Calculated properties

| compound | symmetry | system | functional | remark | result |
|---|---|---|---|---|---|
| cubic Li3BiO4 | I-43m | on the lattice of Li3NbO4 | DD-RSH-CAM | - | onset of strong absorption (10 per μm) 4.707 eV; reflectance at 589 nm 10.01 %; refractive index at 589 nm 1.925; extinction coefficient at 589 nm 0.000; refractive index at 193 nm 2.213; extinction coefficient at 193 nm 0.614 |
| orthorhombic CoSnAl2 | Cmcm | - | HSE06 | - | bulk modulus 119 GPa |
| tetragonal Ba2AuAg3Pb4 | P-4m2 | - | PBEsol | - | volume 27.7 Å³/atom |
| tetragonal AgZn5 | P4/mmm | - | HSE12s | - | lowest optical phonon at the zone centre (negative if imaginary) 55.54 cm⁻¹ |
| trigonal TaPt2S2Se4 | P3m1 | +2% uniaxial strain along [11-20] | rev-vdW-DF2 | - | volume 21.2 Å³/atom |
| monoclinic C2As2O6S2 | C2/c | at 6 GPa | HSE12s | doubtful | mean electron mass 2.30 m_e |
| monoclinic H2TeNF5 | P2_1 | at 1.5 GPa | HSE06+D3(BJ) | - | theoretical band gap 4.05 eV |
| orthorhombic BaIrGa2 | Cmmm | - | r²SCAN | - | volume 23.3 Å³/atom |
| monoclinic C22H18N4O6S2 | P2_1/c | +0.5% uniaxial strain along [100] | rVV10 | doubtful | mean electron mass 5.09 m_e |
| tetragonal USbBi | P4/nmm | - | LDA | - | net moment 0.00 μB/atom |
| monoclinic AsS2 | C2/m | +2% uniaxial strain along [010] | rev-vdW-DF2 | - | hole mass (harmonic mean over directions) 0.439 m_e; energy relative to the unstrained cell 1.990 meV/atom; uniaxial stress, positive in tension 1.404 GPa |
| monoclinic OsS2Br12 | C2/m | - | r2SCAN+rVV10 | - | net moment 0.13 μB/atom |
| TaMo3Se7Te | P3m1 | - | OFR2 | doubtful: it includes the strain energy of another functional's geometry | energy of formation -0.70 eV/atom |
| orthorhombic ordered Zr1.5Ti1.5CN2 | Pmm2 | - | PBEsol | - | density of states within about 0.4 eV of the Fermi level 0.329 states/eV per atom |
| orthorhombic CuInSnSe4 | Imma | - | EV93 | - | median energy of the optical transitions 3.372 eV |
| orthorhombic Cu2ZnSiS3Te | Amm2 | Cm order with 42% unlike pairs | r²SCAN | - | hole mass (harmonic mean over directions) 0.806 m_e |